First-principles data

| compound | space group | functional | volume per atom [Å³ per atom] |
|---|---|---|---|
| trigonal RuCu2Al | P-3m1 | r²SCAN | 12.9 |